DFT results

harmonic transition-state theory on r2SCAN+rVV10//rev-vdW-DF2 gives H2O(ad) → OH(ad) + H(ad) on Cp/Rh(211) (Cp precoverage 1.7 × 10¹⁴ cm⁻²) (1.78 nm² cell) (remark: the same calculation in rev-vdW-DF2 missed its lab check on clean surfaces' barriers; the search may have missed a lower arrangement of the layer; the slab's lower magnetic state isn't used) a log10 of the forward rate constant in s⁻¹ (200 °C) of 6.0, a log10 of the forward rate constant in s⁻¹ (300 °C) of 7.1, a log10 of the forward rate constant in s⁻¹ (400 °C) of 7.9 and a log10 of the backward rate constant in s⁻¹ (300 °C, per site at unit coverages) of 1.7.
harmonic transition-state theory on RPBE//rev-vdW-DF2 gives the reaction CF2CCHC(CF2)OH* → CF2CCHC(CF2)O* + H* on Al/Cu-terminated θ-CuAl2(101) a log10 of the forward rate constant in s⁻¹ (200 °C) of 8.0, a log10 of the forward rate constant in s⁻¹ (300 °C) of 8.9, a log10 of the forward rate constant in s⁻¹ (400 °C) of 9.5, a log10 of the backward rate constant in s⁻¹ (300 °C, per site at unit coverages) of 1.2 and a log10 of the reaction probability per collision from the gas (300 °C) of -2.9.
harmonic transition-state theory on r2SCAN+rVV10//rev-vdW-DF2 gives the reaction Zr(CH3CH(CH2)CH3)CpCl2* → ZrCpCl2* + CH3CH(CH2)CH3* on Al-terminated D023-ZrAl3(110) (remark: the same calculation in rev-vdW-DF2 missed its lab check on barriers; the barrier may be too low, as DFT didn't follow the whole path) a log10 of the forward rate constant in s⁻¹ (200 °C) of 11.4, a log10 of the forward rate constant in s⁻¹ (300 °C) of 11.6, a log10 of the forward rate constant in s⁻¹ (400 °C) of 11.7 and a log10 of the backward rate constant in s⁻¹ (300 °C, per site at unit coverages) of 3.5.
harmonic transition-state theory on RPBE//rev-vdW-DF2 predicts that Al(C2H5)3* → Al(C2H5)2* + C2H5* on Cl-precovered, Al-terminated Al3Ta(110) (7.2 Cl/nm²) (1.4 nm² cell) (remark: the surface itself rearranges; the layer rearranges into a lower form than its reference; the barrier may be far too high, as the path may not begin at the reactant's lowest pose; counts from the reactant's rearranged layer; the top may be too high, as its layer is in a higher form than the reactant's; may include a further rebuilding of the surface; may be too fast, as any rise to the separated fragments isn't counted; the reactant is unbound in this method, so this means little) has a log10 of the forward rate constant in s⁻¹ (200 °C) of 5.0, a log10 of the forward rate constant in s⁻¹ (300 °C) of 6.1 and a log10 of the forward rate constant in s⁻¹ (400 °C) of 6.9.
harmonic transition-state theory on r2SCAN+rVV10//rev-vdW-DF2 gives the reaction Ir(CO)2* → Ir(CO)* + CO* on Ir(100) (remark: the same calculation in rev-vdW-DF2 missed its lab check on barriers; DFT didn't follow the whole path) a log10 of the forward rate constant in s⁻¹ (200 °C) of 11.7, a log10 of the forward rate constant in s⁻¹ (300 °C) of 11.8, a log10 of the forward rate constant in s⁻¹ (400 °C) of 11.9 and a log10 of the backward rate constant in s⁻¹ (300 °C, per site at unit coverages) of 9.6.
harmonic transition-state theory on r2SCAN+rVV10//rev-vdW-DF2 predicts that CF* → C* + F* on O-precovered Ru(0001) (3.9 O atoms/nm²) (1.02 nm² cell) (remark: the same calculation in rev-vdW-DF2 missed its lab check on clean surfaces' barriers) has a log10 of the forward rate constant in s⁻¹ (200 °C) of 1.0, a log10 of the forward rate constant in s⁻¹ (300 °C) of 3.1, a log10 of the forward rate constant in s⁻¹ (400 °C) of 4.6 and a log10 of the backward rate constant in s⁻¹ (300 °C, per site at unit coverages) of 0.5.
harmonic transition-state theory on rev-vdW-DF2 predicts that adsorbed CH2N → adsorbed HCN + adsorbed H on η2-CuAl(001) with Al/Cu termination, lattice axes labelled so that b < c < a (remark: this method missed its lab check on barriers) has a log10 of the forward rate constant in s⁻¹ (200 °C) of 1.4, a log10 of the forward rate constant in s⁻¹ (300 °C) of 3.4, a log10 of the forward rate constant in s⁻¹ (400 °C) of 4.8 and a log10 of the backward rate constant in s⁻¹ (300 °C, per site at unit coverages) of 7.4.
harmonic transition-state theory on RPBE//rev-vdW-DF2 predicts that the reaction Al(CH2CHCH2)(CH3)* → Al(CH2CHCH2)* + CH3* on Al-terminated NiAl(100) has a log10 of the forward rate constant in s⁻¹ (200 °C) of 6.9, a log10 of the forward rate constant in s⁻¹ (300 °C) of 7.8, a log10 of the forward rate constant in s⁻¹ (400 °C) of 8.4 and a log10 of the backward rate constant in s⁻¹ (300 °C, per site at unit coverages) of 5.8.